DFT results

With PBEsol, we obtain for Al(111) with 25% of its top-layer atoms replaced by Au (remark: the added element's arrangement is assumed) a work function φ of 4.13 eV.
As measured, TiN (Fm-3m) has a work function of 4.5 eV (approximate value). With r²SCAN+rVV10 on rescaled PBEsol geometries, we obtain for the (153) surface of TiN (Fm-3m) (unreconstructed, vicinal to Ti-ended (111), second lowest-energy edge termination in PBEsol at midway chemical potentials, whose least coordinated atom is Ti with 2 neighbours, stoichiometric) (remark: not checked against measurements; run without spin, though a magnetic state lies lower) a work function φ of 3.46 eV.
Experimentally, Ni (fcc, Fm-3m) has a work function of 5.15 eV. With r²SCAN+rVV10 on rescaled PBEsol geometries, we obtain for the cubic nickel (354) surface (Fm-3m) (off-cut from (111), not reconstructed) (remark: not checked against measurements) a work function φ of 4.69 eV.